DFT results

- Ba3Ga2Ge2 [Immm, #71]: LDA average DOS within approximately ±0.2 eV of the Fermi level 0.370 states/eV per atom
- In2Ir2La [I4/mmm, #139]: optB86b-vdW average DOS within approximately ±0.2 eV of the Fermi level 0.545 states/eV per atom
- CaCuSe4Zn2 [I-42m, #121], uniaxially strained by +2.4% along [110]: r2SCAN (remark: doubtful: the average over energy may be far from the value at the Fermi level itself, and can even change the other way) average DOS within approximately ±0.2 eV of the Fermi level 0.963 states/eV per atom
- AlBaCu2 [R-3m, #166]: HSE12s average DOS within approximately ±0.2 eV of the Fermi level 0.485 states/eV per atom, mean Fermi velocity ⟨vF⟩ 6.299 10⁵ m/s
- HfO2Sc6Zr [Cm, #8]: LDA average DOS within approximately ±0.2 eV of the Fermi level 1.164 states/eV per atom
- Mo5Ti [Cmmm, #65]: HISS average DOS within approximately ±0.2 eV of the Fermi level 0.361 states/eV per atom
- Zr3NbMg2C2 [P3m1]: r2SCAN average DOS within approximately ±0.2 eV of the Fermi level 0.780 states/eV per atom
- HfSTe5Zr2 [Cm, #8], (001) biaxial strain, ε = +1%: rev-vdW-DF2 average DOS within approximately ±0.2 eV of the Fermi level 0.257 states/eV per atom, strain energy 0.915 meV per atom, mean biaxial stress (tension positive) 0.506 GPa
- AuCu2Sn [P4/mmm, #123]: LDA average DOS within approximately ±0.2 eV of the Fermi level 0.306 states/eV per atom
- In6Ag2Ga [P-3m1], on the lattice of Mg6Ag2Ga: PBEsol average DOS within approximately ±0.2 eV of the Fermi level 0.338 states/eV per atom
- AsCuPdSSe [Cmc2_1, #36]: BEEF-vdW average DOS within approximately ±0.2 eV of the Fermi level 0.439 states/eV per atom
- C4Nb3ScY [Cm, #8], (001) biaxial strain, ε = -1.2%: HISS average DOS within approximately ±0.2 eV of the Fermi level 0.228 states/eV per atom
- Ni3Zn [I4/mmm]: LDA average DOS within approximately ±0.2 eV of the Fermi level 1.086 states/eV per atom, DOS spin polarization near EF -39.04 %, highest spin moment of any atom 0.334 μ_B
- CdMg2Ti [P4/mmm, #123]: PBEsol average DOS within approximately ±0.2 eV of the Fermi level 0.964 states/eV per atom, mean Fermi velocity ⟨vF⟩ 3.045 10⁵ m/s
- Au3SiY2 [Pmm2, #25], (100) biaxial strain, ε = +0.5%: vdW-DF-C09 average DOS within approximately ±0.2 eV of the Fermi level 0.463 states/eV per atom
- Mo2Si [P-31m, #162], (0001) biaxial strain, ε = +1.5%: SCAN average DOS within approximately ±0.2 eV of the Fermi level 0.436 states/eV per atom
- Co4PdPt3 [Cm, #8]: PBEsol average DOS within approximately ±0.2 eV of the Fermi level 0.948 states/eV per atom, DOS spin polarization near EF -70.14 %, highest spin moment of any atom 1.902 μ_B
- CoO2Pd delafossite: r2SCAN+rVV10 average DOS within approximately ±0.2 eV of the Fermi level 0.118 states/eV per atom
- BaSrHgGe [F-43m]: PBEsol average DOS within approximately ±0.2 eV of the Fermi level 0.097 states/eV per atom, Hill-averaged shear modulus GH 21.67 GPa, VRH Young's modulus 53.93 GPa, elastic stiffness constant C11 61.23 GPa, elastic stiffness constant C12 22.12 GPa, elastic stiffness constant C44 23.20 GPa
- BaCu2Si [Pmmn, #59]: HSE06 average DOS within approximately ±0.2 eV of the Fermi level 0.238 states/eV per atom
- C4HfTaV2 [C2/m, #12], uniaxially strained by +3% along [100]: PBEsol (remark: doubtful: the average over energy may be far from the value at the Fermi level itself, and can even change the other way) average DOS within approximately ±0.2 eV of the Fermi level 0.401 states/eV per atom
- C15 Co2Nb, -3.6% uniaxial deformation along [111], cell otherwise fixed: r2SCAN average DOS within approximately ±0.2 eV of the Fermi level 1.397 states/eV per atom, uniaxial stress σ (positive in tension) -18.50 GPa
- In2BAs3 [I4/mmm]: HSE06 (remark: doubtful) average DOS within approximately ±0.2 eV of the Fermi level 0.394 states/eV per atom
- CoNi3Ru6 [P4mm, #99], same cell size and shape as Fe6CoNi3: r2SCAN average DOS within approximately ±0.2 eV of the Fermi level 0.982 states/eV per atom, DOS spin polarization near EF -6.75 %, highest spin moment of any atom 1.026 μ_B